Simulation summary

compound & space group & case & functional & remark & result \\
\hline
beta-Si3N4 & P63/m & zinc at the silicon position, charge -2, atom: N with 2 Si at 1.65 Å and 1 Zn at 1.93 Å, 1.9 Å from the defect & HSE06 ΔSCF on r2SCAN geometries & such values missed their lab check & N 1s XPS chemical shift vs. the equivalent site in the defect-free crystal -2.52 eV; N 1s BE shift referenced to the mean over N sites in the pristine host -2.41 eV \\
sinoite (Si2N2O) & - & pair made of an oxygen vacancy defect and an oxygen vacancy defect, charge +2, atom: N with 3 Si at 1.65 to 1.77 Å, 2.7 Å from the defect & PBEsol ΔSCF on r2SCAN geometries & such values missed their lab check & N 1s core-level shift relative to the perfect crystal 1.95 eV \\
bare Si(100), with buckled dimers (p(2×2)) & - & N atom (bonded to 2 C and Hf, and to Si of the surface; one of 2 alike) of intact adsorbed HfCp(NMe2)3, coverage 0.85 per nm² & r2SCAN ΔSCF on r2SCAN+rVV10 geometries & not checked against measurements; partly dissociated, with a bond stretched by over 18% & XPS N 1s chemical shift referenced to N bonded to 2 C and one Hf in gaseous tris(dimethylamido)cyclopentadienylhafnium 1.87 eV; initial-state term of the nitrogen 1s core-level shift (CLS), taking nitrogen bonded to 2 C and Hf in an isolated (C₅H₅)Hf[N(CH₃)₂]₃ molecule as zero 3.53 eV; relaxation contribution to the N 1s XPS chemical shift relative to nitrogen bonded to 2 C and one Hf in gas-phase tris(dimethylamido)cyclopentadienylhafnium -1.66 eV \\
orthorhombic Hf0.5Zr0.5O2 capacitor with TiN(111) electrodes and an excess of 5.6 oxygen atoms per nm² & - & N atom (bonded to 6 Ti at 2.04 to 2.10 Å; 3.0 Å from the defect's centre; 1.1 Å into the electrode from the electrode's outer plane that the polarization points towards) at O on N's site (1.1 Å into the electrode from the electrode's outer plane that the polarization points towards) in a stack & LAK ΔSCF on r2SCAN geometries & atoms' shifts narrowly missed their lab check; one small model of the interface; the oxide has a head-to-head domain wall & ΔBE (N 1s, same atom, with defect minus without) 0.21 eV \\
bare anatase-phase TiO2 (101) substrate & - & N atom (in C2H6N; bonded to 2 C, and to Ti of the surface) of the adsorbed product of the step Hf(NMe2)4 → Hf(NMe2)3* + NMe2*, coverage 0.86 per nm² & HSE06 ΔSCF on r2SCAN+rVV10 geometries & not checked against measurements; the product may have lower forms & N 1s binding energy minus that of N bonded to 2 C and one Hf in Hf(NMe2)4 gas -0.08 eV \\
bare Mo(110) & - & N atom (in C8H24N4Ta; bonded to 2 C and Ta, and to Mo of the surface; N-C 1.46 to 1.47 Å, N-Ta 2.15 Å, N-surface Mo 2.27 Å) of reacted Ta(NMe2)5 (split into C8H24N4Ta (on Mo) and C2H6N (on Mo)), coverage 0.89 per nm² & RPBE ΔSCF on r2SCAN+rVV10 geometries & not checked against measurements; other products may be lower & N 1s CLS vs. the average over distinct N sites bonded to 2 C and Ta in gaseous pentakis(dimethylamido)tantalum(V), aligned to the vacuum level by adding the adsorbate-free slab's work function 0.61 eV \\
clean MgO(100) & - & N atom (bonded to 2 C and Ti, and to Mg of the surface; N-C 1.46 Å, N-Ti 2.05 Å, N-surface Mg 2.32 Å; one of 2 alike) of intact adsorbed Ti(NMe2)4, coverage 0.71 per nm² & HSE06 ΔSCF on r2SCAN+rVV10 geometries & not checked against measurements & N 1s BE shift (ref. N bonded to 2 C and Ti in TDMAT gas) -0.49 eV \\
alpha-quartz SiO2 & - & pair made of nitrogen at the oxygen position and an interstitial hydrogen atom, charge 0, atom: N with 1 H at 1.02 Å and 2 Si at 1.69 to 1.70 Å, part of the defect & PBEsol ΔSCF on r2SCAN geometries & such values missed their lab check & ΔE_B(N 1s) relative to N_O (q = -1) 3.54 eV \\
hydroxylated monoclinic HfO2(-111), with 2.3 terminal OH and 2.3 bridging OH per nm² & - & N atom (in C6H18N3Zr; bonded to 2 C and Zr, and to Hf of the surface; one of 2 alike) of the adsorbed product of the step O-H* + Zr(NMe2)4 → O-Zr(NMe2)3* + HNMe2, coverage 0.76 per nm² & r2SCAN ΔSCF on r2SCAN+rVV10 geometries & not checked against measurements; the product may have lower forms & N 1s BE shift vs. N bonded to 2 C and Zr in TDMAZ vapor 0.19 eV; ΔE_B(N 1s), initial-state part (vs. N bound to 2 C and Zr in gas-phase Zr(NMe2)4) 1.21 eV; final-state (screening) part of the N 1s shift (relative to N bonded to 2 C and Zr in gaseous Zr(NMe2)4) -1.02 eV \\
hydroxylated β-Ga2O3(010), with 5.8 terminal OH and 5.8 bridging OH per nm² & - & N atom (in C9H24HfN3; bonded to 2 C and Hf; one of 3 alike) of the adsorbed product of the step O-H* + Hf(NEtMe)4 → O-Hf(NEtMe)3* + HNEtMe, coverage 0.73 per nm² & HSE06 ΔSCF on r2SCAN+rVV10 geometries & not checked against measurements; the product may have lower forms & N 1s binding energy shift vs. N bound to 2 C and Hf in gaseous TEMAH -1.01 eV \\
wurtzite GaN & P63mc & interstitial Pt, charge 0, atom: N with 3 Ga at 1.87 to 1.96 Å and 1 Pt at 2.05 Å, 2.0 Å from the defect & PBEsol ΔSCF on r2SCAN geometries & such values missed their lab check & N 1s core-level shift relative to the perfect crystal -0.58 eV \\
HfZrO4 & Pc & N on O's site next to W on Hf's site, polar orthorhombic phase, Hf and Zr in alternate (001) planes, charge +1, on the O site with 2 Hf at 2.04 to 2.13 Å and 1 Zr at 2.17 Å, atom: N with 1 W at 1.76 Å, 1 Hf at 2.30 Å and 1 Zr at 2.34 Å, part of the defect & PBEsol ΔSCF on r2SCAN geometries & such values missed their lab check & ΔE_B(N 1s) relative to N_O (q = -1) 1.53 eV \\
2H-AlN & - & magnesium at the aluminum position, charge -1, atom: N with 3 Al at 1.84 to 1.85 Å and 1 Mg at 2.02 Å, 2.0 Å from the defect & PBEsol ΔSCF on r2SCAN geometries & such values missed their lab check & N 1s core-level shift relative to the perfect crystal -1.14 eV \\
clean NiAl(110) & - & N atom (bonded to 2 N, and to Ni of the surface) of intact adsorbed benzotriazole, coverage 1.08 per nm² & r2SCAN ΔSCF on r2SCAN+rVV10 geometries & not checked against measurements & core-level N 1s binding-energy shift (relative to N bonded to 2 N in gaseous benzotriazole, after adding the adsorbate-free surface's work function) -1.10 eV; initial-state part of the N 1s shift (relative to N bonded to 2 N in gaseous benzotriazole, after adding the adsorbate-free surface's work function) 2.78 eV; final-state (screening) part of the N 1s shift (relative to N bonded to 2 N in gaseous benzotriazole, after adding the adsorbate-free surface's work function) -3.88 eV \\
clean RuAl(110) & - & N atom (bonded to N) of intact adsorbed N2, coverage 1.00 per nm² & r2SCAN ΔSCF on r2SCAN+rVV10 geometries & not checked against measurements & ΔE_B(N 1s) vs. N bonded to N in N2(g), Φ of the adsorbate-free surface added -6.54 eV; nitrogen 1s binding energy shift excluding final-state relaxation (measured from N bonded to one neighbouring N in N2 vapour, aligned to the vacuum level by adding the adsorbate-free work function) -0.51 eV; final-state part of ΔBE(N 1s) vs. N bonded to N in N2(g) (work function Φ of the adsorbate-free surface added) -6.03 eV \\
c-BN & - & pair made of carbon at the nitrogen position and a nitrogen vacancy defect, charge 0, atom: N with 4 B at 1.55 to 1.58 Å, 2.6 Å from the defect & PBEsol ΔSCF on r2SCAN geometries & such values missed their lab check & N 1s core-level shift relative to the perfect crystal -0.31 eV \\